Within DFT-LDA, AlWCN in #156 is found to have a N(E) within ~0.2 eV of E$_F$ of 0.242 states/eV per atom and a Fermi-surface average of v$_F$ of 3.993 10⁵ m/s.
PtNi$_3$GeSi$_3$ in #6 was studied in DFT-LDA, where its N(E) within ~0.2 eV of E$_F$ equals 0.315 states/eV per atom.